DFT results

Compound; Space group; Case; Theory; Remark; Surface energy [J/m²]
Ag8NbP7N16; P-4; (001) surface; r2SCAN; perhaps lowered by a distortion; 1.81